compound	symmetry	method	remark	E_f [eV per atom]
Ti2NbAu	Fm-3m	SevenNet-0 (machine-learned potential)	-	-0.19
orthorhombic Ni₂PdSe₄ (nickel palladium selenide)	Cmmm, No. 65	DFT-r2SCAN	-	-0.21
tetragonal CaSiP₂	I4̄2d, No. 122	DFT-PBEsol	-	-0.69
monoclinic ordered AgAlTe₀.₅Se₁.₅	C2, No. 5	DFT (LDA)	-	-0.50
rhombohedral ordered PbCdS₁.₅Se₀.₅	R3̄m, No. 166	PET-OMAD-S (machine-learned potential)	-	-0.52
InAlB2N4	Pm	DFT-PBEsol	-	-0.69
rhombohedral TiSi₃C₄	R3m, No. 160	RPA@r²SCAN	-	-0.21
SrCu4P2	R-3m	MACE-MPA-0 (machine-learned potential)	-	-0.40
monoclinic ordered MgGeP₁.₅As₀.₅	C2, No. 5	DFT-HSE06	-	-0.37
monoclinic ordered Ba₀.₂₅Sr₀.₅Ca₀.₂₅S	P2/m, No. 10	SG4	doubtful: it includes the strain energy of another functional's geometry	-2.04
monoclinic IrSnSe (iridium tin selenide)	P2₁/c, No. 14	DFT-r2SCAN	-	-0.46
orthorhombic LaYSe₃ (lanthanum yttrium selenide)	Fdd2, No. 43	r²SCAN+D3(BJ)	-	-2.22
monoclinic ordered InP₀.₆As₀.₄	C2, No. 5	r²SCAN+rVV10	doubtful: it includes the strain energy of another functional's geometry	-0.35
trigonal CsMgBiBr₆ (cesium magnesium bismuth bromide)	P312, No. 149	DFT-PBEsol	-	-1.40
cubic MgZrPdCu intermetallic	F4̄3m, No. 216	PET-OMat-S (machine-learned potential)	-	-0.43
Ag2InGaSe4	I-42m	DFT (LDA)	-	-0.32
orthorhombic ordered MgS₀.₂₅Te₀.₇₅	Amm2, No. 38	DFT-PBEsol	-	-0.93
Al5P2AsSb2	I-4m2	revTPSS	-	-0.31
triclinic Al₄TeSeS₂Br₄	P1, No. 1	DFT (LDA)	doubtful: it includes the strain energy of another functional's geometry	-1.10
Ga5P2As2Sb	R3m	DFT-PBEsol	-	-0.27
orthorhombic Ir₂PdPtO₈ (iridium palladium platinum oxide)	Immm, No. 71	DFT (LDA)	doubtful: it includes the strain energy of another functional's geometry	-1.00
rhombohedral K₂RbErI₆ (potassium rubidium erbium iodide)	R3, No. 146	DFT-r2SCAN	-	-1.87
hexagonal Hf₃N (hafnium nitride)	P6₃22, No. 182	DFT (LDA)	doubtful: it includes the strain energy of another functional's geometry	-1.18
trigonal Ta₄NbVC₃ (tantalum niobium vanadium carbide)	P3m1, No. 156	DFT-HSE06	-	-0.71